First-principles data

4H-silicon carbide, Ti replacing Si next to Be replacing Si, 4H polytype, charge 0, spin 1, on the hexagonal site of Si and the quasi-cubic site of Si, about Cs symmetry, nucleus: Ti with 4 C at 1.99 to 2.06 Å, part of the defect, 4.33 Å from the atom with the most spin by DFT-HSE06 (remark: transition-metal guests' couplings missed their lab check; much of the isotropic part may be the PAW potential's error; the orbital term is left out, and may be large) → smallest-magnitude principal value of the ⁴⁷Ti hyperfine tensor -1.21 MHz, intermediate-magnitude principal value of the ⁴⁷Ti hyperfine tensor -2.10 MHz, principal value of A(⁴⁷Ti) with the largest magnitude -7.51 MHz, core-polarization contribution to the ⁴⁷Ti isotropic hyperfine coupling 2.55 MHz
β-Ga2O3 in C2/m, Ti on Ga's site, charge 0, spin 1/2, on the Ga site with 6 O at a mean 2.00 Å, about Cs symmetry, nucleus: Ti with 6 O at 1.96 to 2.14 Å, part of the defect and with the most spin by DFT-HSE06 (remark: transition-metal guests' couplings missed their lab check; much of the isotropic part may be the PAW potential's error; the orbital term is left out, and may be large) → smallest-magnitude principal value of the ⁴⁷Ti hyperfine tensor 17.5 MHz, intermediate-magnitude principal value of the ⁴⁷Ti hyperfine tensor 28.4 MHz, principal value of A(⁴⁷Ti) with the largest magnitude 75.1 MHz, core-polarization contribution to the ⁴⁷Ti isotropic hyperfine coupling 60.8 MHz